AgCoPO4 (space group I-4) by HSE06 → largest unsigned sphere-projected magnetic moment among cobalt sites 2.55 Bohr magnetons
RbTlNiCl6 (space group P312) by HSE06 → largest unsigned sphere-projected magnetic moment among nickel sites 1.70 Bohr magnetons